At the r²SCAN level, Mn at the Fe position (MnFe) in Fe₂TlS₂ (#139) (1 in 10) shows a density of states within about 0.4 eV of the Fermi level of 0.416 states/eV per atom.

At the r²SCAN level, Al₃BP₄ (#8) shows an elastic Debye temperature of 635.4 K.

At the HSE06 level, the neutral O interstitial (Oᵢ) in Ti₇Co₆ (#166) (52-atom cell) shows a density of states within about 0.4 eV of the Fermi level of 0.685 states/eV per atom.

At the MACE-MPA-0 (machine-learned potential) level, HfFePtAl (#216) shows a volume of 15.0 Å³/atom.

According to PBEsol, Sc₃InSi₄O₁₄ (#166) has a volume of 9.2 Å³/atom.

At the MS-PBEl level, NbVAs2Te2 (C2/c) (remark: doubtful: it includes the strain energy of another functional's geometry) shows a formation energy of -0.43 eV/atom.

In experiments on Si0.8Ge0.2 (alloy, amorphous), the optical gap is 1.62 eV (film, hydrogenated (a-Si1-xGex:H), glow discharge). At the LDA level, a neutral Si vacancy defect (VSi) (site 1 of 5) in GeSi₄ (#119) (50-atom cell) (remark: doubtful: a label or description may not fit the structure that was computed) shows a calculated widest gap near the Fermi level of 0.340 eV and a calculated gap between filled and empty levels of 0.000 eV.

According to r²SCAN, a neutral F vacancy (5-fold site) in Cs2ZnF5 (P4/mmm) (32-atom cell) has a density of states within about 0.4 eV of the Fermi level of 0.473 states/eV per atom.